Simulation summary

| crystal | case | method | remark | average anion displacement during polarization switching, measured against the cations [angstrom] | average dynamical charge per anion along the switching path [e] |
|---|---|---|---|---|---|
| Zn and W co-doped wurtzite GaN (12.5% and 4.17% of cation sites, respectively) | stress-free, one quasi-random Ga40Zn6W2N48 cell, uniform polarization reversal through the layered hexagonal structure | r2SCAN+rVV10 | - | 1.269 | -2.99 |
| magnesium-doped ZrO2 in the polar Pca2_1 phase, Mg on 6.25% of cation sites with compensating V_O on 3.12% of O sites | (001) film at +2% biaxial strain, one quasi-random Zr30Mg2O62 cell, uniform polarization reversal with the polar and spacer layers swapping roles | r2SCAN+rVV10 | - | 0.438 | -1.90 |
| Ti-substituted Pca2₁ HfO2, 6.25% of cation sites | (001) film at 0% biaxial strain, one quasi-random Hf30Ti2O64 cell, uniform polarization reversal through the tetragonal structure | r2SCAN+rVV10 | - | 0.567 | -1.95 |
| Zn and Si co-doped wurtzite GaN (8.33% and 8.33% of cation sites, respectively) | (0001) film at +2% biaxial strain, one quasi-random Ga40Zn4Si4N48 cell, uniform polarization reversal through the layered hexagonal structure | r2SCAN+rVV10 | - | 1.210 | -3.04 |
| Ti-doped wurtzite Zn0.67Mg0.33O with Ti on 4.17% of cation sites and charge-compensating vacancies on 4.17% of cation sites | stress-free, one quasi-random Zn28Mg16Ti2O48 cell, uniform polarization reversal through the layered hexagonal structure | r2SCAN+rVV10 | - | 0.997 | -1.99 |
| Hf-doped wurtzite ZnO with Hf on 2.08% of cation sites and charge-compensating vacancies on 2.08% of cation sites | stress-free, one quasi-random Zn46HfO48 cell, uniform polarization reversal through the layered hexagonal structure | r2SCAN+rVV10 | - | 1.180 | -1.99 |
| La- and Ta-codoped o-ZrO2 (Pca2₁), La at 6.25% and Ta at 6.25% of the cation sublattice | (001) film at +2% biaxial strain, one quasi-random Zr28La2Ta2O64 cell, uniform polarization reversal through the tetragonal structure | r2SCAN+rVV10 | the tetragonal structure is distorted | 0.494 | -1.88 |
| wurtzite AlN with Mg on 16.7% of the cation sites and Si on 16.7% of the cation sites | (0001) film at +1% biaxial strain, one quasi-random Al32Mg8Si8N48 cell, uniform polarization reversal through the layered hexagonal structure | r2SCAN+rVV10 | - | 1.140 | -3.02 |
| praseodymium-doped HfO2 in the polar Pca2_1 phase, Pr on 6.25% of cation sites with compensating V_O on 1.56% of O sites | stress-free, one quasi-random Hf30Pr2O63 cell, uniform polarization reversal through the tetragonal structure | r2SCAN+rVV10 | the tetragonal structure is distorted | 0.533 | -1.94 |
| Sc- and Mo-codoped o-HfO2 (Pca2₁), Sc at 6.25% and Mo at 3.12% of the cation sublattice | stress-free, one quasi-random Hf29Sc2MoO64 cell, uniform polarization reversal with the polar and spacer layers swapping roles | r2SCAN+rVV10 | - | 0.568 | -1.96 |
| polar orthorhombic (Pca21) ZrO2 | (101) film at +1% biaxial strain, uniform polarization reversal through the tetragonal structure | r2SCAN+rVV10 | - | 0.556 | -1.96 |
| Ba- and Nb-codoped o-HfO2 (Pca2₁), Ba at 3.12% and Nb at 6.25% of the cation sublattice | stress-free, one quasi-random Hf29Nb2BaO64 cell, uniform polarization reversal with oxygen crossing the cation planes, through Pbcm | r2SCAN+rVV10 | - | 0.688 | -2.04 |
| yttrium-doped HfO2 in the polar Pca2_1 phase, Y on 12.5% of cation sites with compensating V_O on 3.12% of O sites | (001) film at -2% biaxial strain, one quasi-random Hf28Y4O62 cell, uniform polarization reversal with the polar and spacer layers swapping roles | r2SCAN+rVV10 | includes an atom's hop to another site | 0.480 | -2.05 |
| Sc- and V-codoped o-ZrO2 (Pca2₁), Sc at 6.25% and V at 6.25% of the cation sublattice | stress-free, one quasi-random Zr28Sc2V2O64 cell, uniform polarization reversal through the tetragonal structure | r2SCAN+rVV10 | - | 0.458 | -1.93 |
| HfO2 (polar orthorhombic, No. 29) doped with La on 3.12% of cation sites and H on 1.56% of anion sites | stress-free, one quasi-random Hf31LaO63H cell, uniform polarization reversal through the tetragonal structure | r2SCAN+rVV10 | - | 0.562 | -1.91 |
| polar orthorhombic (Pca21) HfO2 with Sr on 3.12% of the cation sites and compensating vacancies on 1.56% of the O sites | (001) film at +2% biaxial strain, one quasi-random Hf31SrO63 cell, uniform polarization reversal with the polar and spacer layers swapping roles | r2SCAN+rVV10 | - | 0.493 | -1.86 |
| Ce-substituted Pca2₁ HfO2, 12.5% of cation sites | (111) film at -2% biaxial strain, one quasi-random Hf28Ce4O64 cell, uniform polarization reversal through the tetragonal structure | r2SCAN+rVV10 | the tetragonal structure is distorted | 0.564 | -1.94 |
| lutetium-doped wurtzite GaN (33.3% of cation sites) | (0001) film at -1% biaxial strain, one quasi-random Ga32Lu16N48 cell, uniform polarization reversal through the layered hexagonal structure | r2SCAN+rVV10 | - | 1.246 | -2.97 |
| lithium-doped HfO2 in the polar Pca2_1 phase, Li on 6.25% of cation sites with compensating V_O on 4.69% of O sites | stress-free, one quasi-random Hf30Li2O61 cell, uniform polarization reversal through the tetragonal structure | r2SCAN+rVV10 | the tetragonal structure is distorted | 0.446 | -1.95 |
| Ba- and Ta-codoped o-Hf0.5Zr0.5O2 (Pca2₁), Ba at 6.25% and Ta at 12.5% of the cation sublattice | stress-free, one quasi-random Hf13Zr13Ta4Ba2O64 cell, uniform polarization reversal with the polar and spacer layers swapping roles | r2SCAN+rVV10 | - | 0.539 | -1.93 |
| Be and Ge co-doped wurtzite GaN (25% and 25% of cation sites, respectively) | stress-free, one quasi-random Ga24Be12Ge12N48 cell, uniform polarization reversal through the layered hexagonal structure | r2SCAN+rVV10 | - | 1.240 | -2.96 |
| Ga- and P-codoped o-Hf0.5Zr0.5O2 (Pca2₁), Ga at 3.12% and P at 3.12% of the cation sublattice | stress-free, one quasi-random Hf15Zr15GaPO64 cell, uniform polarization reversal with the polar and spacer layers swapping roles | r2SCAN+rVV10 | - | 0.474 | -1.94 |
| Mg and Zr co-doped wurtzite Al0.75Sc0.25N (2.08% and 2.08% of cation sites, respectively) | stress-free, one quasi-random Al34Sc12ZrMgN48 cell, uniform polarization reversal through the layered hexagonal structure | r2SCAN+rVV10 | - | 1.085 | -3.00 |
| ZrO2 (polar orthorhombic, No. 29) doped with Nb on 6.25% of cation sites and N on 3.12% of anion sites | stress-free, one quasi-random Zr30Nb2O62N2 cell, uniform polarization reversal with the polar and spacer layers swapping roles | r2SCAN+rVV10 | - | 0.573 | -2.00 |
| Ti-substituted Pca2₁ Hf0.25Zr0.75O2, 6.25% of cation sites | stress-free, one quasi-random Zr23Hf7Ti2O64 cell, uniform polarization reversal through the tetragonal structure | r2SCAN+rVV10 | - | 0.564 | -1.97 |
| anion-doped polar o-Hf0.5Zr0.5O2 with 3.12% of the anion sites occupied by N and 1.56% of the O sites vacant as charge compensation | (111) film at 0% biaxial strain, one quasi-random Hf16Zr16O61N2 cell, uniform polarization reversal through the tetragonal structure | r2SCAN+rVV10 | - | 0.536 | -1.97 |
| Ca and Si co-doped wurtzite Al0.67Sc0.33N (8.33% and 8.33% of cation sites, respectively) | stress-free, one quasi-random Al24Sc16Si4Ca4N48 cell, uniform polarization reversal through the layered hexagonal structure | r2SCAN+rVV10 | - | 1.055 | -3.05 |
| Sr- and W-codoped o-ZrO2 (Pca2₁), Sr at 3.12% and W at 3.12% of the cation sublattice | stress-free, one quasi-random Zr30SrWO64 cell, uniform polarization reversal with the polar and spacer layers swapping roles | r2SCAN+rVV10 | - | 0.568 | -1.97 |
| lutetium-doped Hf0.5Zr0.5O2 in the polar Pca2_1 phase, Lu on 6.25% of cation sites with compensating V_O on 1.56% of O sites | (001) film at 0% biaxial strain, one quasi-random Hf15Zr15Lu2O63 cell, uniform polarization reversal with the polar and spacer layers swapping roles | r2SCAN+rVV10 | - | 0.538 | -1.96 |
| cadmium-doped wurtzite ZnO (8.33% of cation sites) | (0001) film at -1% biaxial strain, one quasi-random Zn44Cd4O48 cell, uniform polarization reversal through the layered hexagonal structure | r2SCAN+rVV10 | - | 1.325 | -1.97 |
| magnesium-doped Hf0.5Zr0.5O2 in the polar Pca2_1 phase, Mg on 6.25% of cation sites with compensating V_O on 3.12% of O sites | (111) film at -2% biaxial strain, one quasi-random Hf15Zr15Mg2O62 cell, uniform polarization reversal with oxygen crossing the cation planes, through Pbcm | r2SCAN+rVV10 | - | 0.736 | -1.99 |
| Si-doped wurtzite AlN with Si on 6.25% of cation sites and charge-compensating vacancies on 2.08% of cation sites | (0001) film at +3% biaxial strain, one quasi-random Al44Si3N48 cell, uniform polarization reversal through the layered hexagonal structure | r2SCAN+rVV10 | - | 1.077 | -3.05 |